DFT results

Q: What does PBEsol give for YZrCu2In2 (#187) (remark: without LO-TO splitting)?
A: The highest phonon wavenumber at q = 0 (without LO–TO splitting) is 206 cm⁻¹.

Task: estimate the PBEsol result for GaB2As2Sb (#119) (remark: without LO-TO splitting).
Answer: highest phonon wavenumber at q = 0 (without LO–TO splitting) 619 cm⁻¹

Q: What does HSE06 give for TaRh2Ni (#123) (remark: without LO-TO splitting)?
A: The highest phonon wavenumber at q = 0 (without LO–TO splitting) is 244 cm⁻¹.

Q: What does r2SCAN give for Ta8AlGaGe2 (P422) (+1.2% biaxial strain in the (001) plane) (remark: without LO-TO splitting)?
A: The highest phonon wavenumber at q = 0 (without LO–TO splitting) is 429 cm⁻¹.